Computed values

Task: estimate the DFT (r2SCAN) result for Cs2La(N3)Te2 (space group P-3m1, no. 164).
Answer: formation energy from the elements -0.97 eV/atom

Q: What does DFT (r2SCAN) give for Sr3Ca5Ni (space group P3m1) (no spin)?
A: The formation energy from the elements is 0.01 eV/atom.

Task: estimate the DFT (r2SCAN) result for the V-Ni-Ga compound V2NiGa (space group Ama2, no. 40).
Answer: cell volume per atom 12.8 Å³ per atom

Task: estimate the DFT (r2SCAN) result for the scandium magnesium germanide ScMgGe (space group I4/mmm, no. 139).
Answer: formation energy from the elements -0.65 eV/atom

Task: estimate the DFT (r2SCAN) result for K4FeTe3O12 (space group R3m) (remark: the magnetic order is undecided).
Answer: magnetic moment per atom 0.20 μB/atom

Q: What does DFT (r2SCAN) give for K2FeAu(CN)4 (space group P2/m, no. 10)?
A: The largest atomic magnetic moment is 2.49 μ_B, the μ0M is 0.15 T and the energetic preference for ferromagnetism over the lowest-lying alternative ordering is 17 meV per magnetic atom.

Task: estimate the DFT (r2SCAN) result for ordered ZnTe0.5S0.5 (space group P-4m2, no. 115).
Answer: optical dielectric constant calculated with r2SCAN 6.72

Task: estimate the r2SCAN+U result for the potassium cobalt molybdenum oxide K2CoMo3O11 (space group C2/c, no. 15).
Answer: cell volume per atom 12.2 Å³ per atom

Task: estimate the hybrid DFT (HSE06) result for the silver magnesium aluminum sulfide AgMg2AlS4 (space group Pmn2_1, no. 31).
Answer: computed minimum direct energy gap 3.90 eV

Task: estimate the DFT (r2SCAN) result for BaPbTeO6 (space group P-6c2, no. 188).
Answer: calculated density 6.30 g/cm^3, energy relative to competing phases -28 meV atom⁻¹ and cohesion energy 4.33 eV/atom

Task: estimate the DFT (r2SCAN) result for Cs3PO3S (space group P2_1/m, no. 11) (gap: HSE06, wavelength: 589, thickness: 500).
Answer: computed Kane energy at the minimum direct band gap 0.54 eV

Q: What does r2SCAN+U give for NiSi(BO3)2 (space group R-3, no. 148)?
A: The cell volume per atom is 8.1 Å³ per atom.